Q: What does rev-vdW-DF2 give for an adsorbed S atom on IrSi(011) with Si termination (lattice parameters ordered b < a < c, 1.3 atoms nm⁻² S, most stable position)?
A: The h_S above the clean-surface top atomic plane is 1.15 Å, the shortest d(S–Si) is 2.18 Å, the shortest d(S–Ir) is 2.42 Å and the q$_{Bader}$(S) is -0.69 e.

Q: What does rev-vdW-DF2 give for substitutional S replacing one Si atom at a depth of 5.1 Å beneath the Si-terminated C49-TiSi$_2$(021) surface (lattice constants in the order a < c < b) (remark: the real surface would probably be partly covered by its own adatoms)?
A: The h_S above the clean-surface top atomic plane is -5.06 Å, the off-site relaxation distance of sulfur is 0.03 Å, the shortest d(S–Ti) is 2.59 Å, the shortest d(S–Si) is 2.61 Å, the q$_{Bader}$(S) is -1.04 e and the largest atomic displacement in the host lattice is 0.11 Å.